With TASK, we obtain for a free-standing 2D crystal of HNbS2 (180°-twisted bilayer, S-on-S stacking) an electron affinity of 4.1 eV.

With r2SCAN+D3(BJ), we obtain for a sheet of GeP (two layers, parallel, P over Ge) an electron affinity of 4.6 eV.

With PBEsol+D3(BJ), we obtain for a free-standing 2D crystal of GaSe (bilayer, 0° twist, Se over deeper-lying Se) an electron affinity of 3.9 eV.

Calculations on a free-standing 2D crystal of S2Si (double layer, interlayer rotation 180°, S over a subsurface S site) with DFT (LDA) yield an electron affinity of 5.3 eV.

Calculations on a free-standing 2D crystal of SeTe2 (bilayer, one layer rotated by 180°, Te directly above Se) with mTASK (remark: doubtful) yield an electron affinity of 5.0 eV.

With rVV10, we obtain for a free-standing 2D crystal of PbSeTeZn (bilayer, one layer rotated by 180°, Se directly above Zn) (remark: doubtful) an electron affinity of 4.6 eV.

With HISS, we obtain for a free-standing 2D crystal of BSe (180°-twisted bilayer, Se-on-Se stacking) an electron affinity of 2.6 eV.

With hybrid DFT (HSE06), we obtain for a free-standing 2D crystal of At2Pb an electron affinity of 3.7 eV.

With r2SCAN+D3(BJ), we obtain for a free-standing 2D crystal of H2S2Sr (bilayer, one layer rotated by 180°, H directly above S) an electron affinity of 1.3 eV.

With sX-LDA, we obtain for a free-standing 2D crystal of At2Sn (180°-twisted bilayer, At-on-At stacking) an electron affinity of 4.2 eV.

With DFT (LDA), we obtain for a free-standing 2D crystal of SSb2Se2 (180°-twisted bilayer, Se-on-Se stacking) an electron affinity of 4.9 eV.